crystal, space group, theory, net magnetic moment μ [μB/atom]
Sr6Ca3Sn7Se16, "Pm-3n, No. 223", r²SCAN+rVV10, 0.00
BeGa2GeAs4, "I-42m, No. 121", DFT-r2SCAN, 0.00
indium(III) fluoride (InF3), "R-3c, No. 167", HSE06+D3, 0.00
CaFe4(AsO4)2(SO4)4, "P-1, No. 2", r²SCAN+rVV10, 0.00
RbLaSi2Te2O12, "P312, No. 149", r²SCAN+rVV10, 0.00
(NH4)3RbSn4Cl12, "P1, No. 1", r²SCAN+rVV10, 0.00
LiBaH3, Pm-3m, DFT-r2SCAN, 0.00
Sc3Rh2Pt7, P4/mmm, DFT-r2SCAN, 0.00